Simulation summary

Ba2SrTi3O9 (Amm2) / GGA-PBEsol / formation energy: -3.27 eV/atom